Simulation summary

| Compound | Symmetry | System | Functional | Lowest optical phonon at the zone centre (negative if imaginary) [cm⁻¹] |
|---|---|---|---|---|
| CdAlSiN3 | P2_1, monoclinic | under biaxial strain of +3% in the (100) plane, other dimensions fixed | HSEsol | 109.3 |
| TlSiS3 | P-31m, trigonal | - | rev-vdW-DF2 | 52.48 |